{"compound": "TaPt", "system": "(110) film, about 9 Å thick ({11-22} on the underlying hexagonal axes), with Ni for the outermost Pt", "method": "PBEsol", "theoretical VBM–CBM gap [eV]": 0.0}